Simulation summary

Rh2Al5 [#194], molybdenum atom occupying a rhodium lattice site (12-fold site), 1 in 8 by HSE06 (remark: doubtful: it includes the strain energy of another functional's geometry) → energy of substitution 3.14 eV
MgIrZn2O6 [#146], neutral zinc on the iridium site, 40-atom cell by HSE06 → density of states N(E) averaged over approximately E_F ± 0.4 eV 0.292 states/eV per atom
TiPd (110) surface [#123], 9.9 Å film by HSE06 → density of states N(E) averaged over approximately E_F ± 0.2 eV 1.023 states/eV per atom
CaLaS2 [P4/mmm] by SCAN+rVV10 (remark: doubtful: it includes the strain energy of another functional's geometry) → formation energy -2.45 eV atom⁻¹
strontium yttrium oxide (SrY2O4) [#227], lutetium atom occupying an yttrium lattice site, 1 in 8 by LDA (remark: doubtful: it includes the strain energy of another functional's geometry) → energy of substitution 0.12 eV
Be2Zn2TeS3 [#8] by PET-MAD-S 1.6 (machine-learned potential) → bulk modulus B 73 GPa
Pb4Cd3SeTe6 [#2], neutral tellurium on the lead site (next to 1 Se and 5 Te), 28-atom cell by r2SCAN → average outward displacement of the defect's nearest neighbors 0.014 Å, largest displacement magnitude among host-lattice atoms 0.491 Å
Ta4ScV7 [C2221], middle pair by PBEsol (remark: doubtful: the average over energy may be far from the value at the Fermi level itself, and can even change the other way) → density of states N(E) averaged over approximately E_F ± 0.4 eV 1.271 states/eV per atom
CaMnC2O6 [R-3] by LAK → computed widest DOS gap near the Fermi level E_F 3.559 eV, computed electronic gap between occupied and empty levels 3.559 eV
Heusler ErPd2In, neutral palladium vacancy, 32-atom cell, from the pure elements by PET-OMat-S (machine-learned potential) → formation energy 1.23 eV
Co2AlGe2 [#12] by PET-OMat-S (machine-learned potential) → V/N 13.7 Å³ per atom
Ti4Pd4Zn [#139], neutral zinc on the titanium site, 27-atom cell, from the pure elements by r2SCAN → formation energy 0.02 eV
aluminum diboride (AlB2) [#191], zirconium atom occupying an aluminum lattice site, 1 in 18 by SevenNet-0 (machine-learned potential) → energy of substitution -2.82 eV
BaYBSe4 [#11], chlorine atom occupying a selenium lattice site (site 1 of 3), 1 in 16 by PBEsol (remark: doubtful) → computed widest DOS gap near the Fermi level E_F 0.755 eV
La8P3NTe4 [#166], neutral lanthanum vacancy (next to 3 P and 3 Te), 32-atom cell, from the pure elements by HSE06 (remark: doubtful: it includes the strain energy of another functional's geometry) → formation energy 3.92 eV
Hf2Co5B4 [Fmmm], Mn substituting for Co (site 1 of 3), 1 in 15 by r2SCAN → energy of substitution 0.57 eV
Al4Zr2C5 [#166], arsenic atom occupying an aluminum lattice site (site 2 of 2), 1 in 12 by LDA → density of states N(E) averaged over approximately E_F ± 0.4 eV 0.113 states/eV per atom
Cs2TcBr4I2 [I4/mmm], (101) surface, 12.4 Å film by rev-vdW-DF2 → WF 5.12 eV
In2AlBAs4 [#38], germanium atom occupying a boron lattice site, 1 in 4 by vdW-DF3-opt1 → computed electronic gap between occupied and empty levels 0.000 eV
ZrRuIrAl [#216] by SG4 (remark: without LO-TO splitting) → highest-frequency Γ mode without LO–TO splitting 288 1/cm
Pd7Cu [#225], cobalt atom occupying a copper lattice site, 1 in 4 by PBEsol → lattice constant a 7.690 Å, ⟨d_NN⟩ (dopant site, 12-fold coordination) 2.708 Å, change in average atomic volume -0.004 %
NaBa4B3N6 [#229], strontium atom occupying a barium lattice site, 1 in 16 by DD-r2SCANH → computed widest DOS gap near the Fermi level E_F 4.143 eV, computed electronic gap between occupied and empty levels 4.143 eV
Hg5SSeTe3 [Cm] by B3LYP → computed widest DOS gap near the Fermi level E_F 0.431 eV, computed electronic gap between occupied and empty levels 0.431 eV
BaAlSnH [#156] by vdW-DF-cx → average electron effective mass 0.36 m₀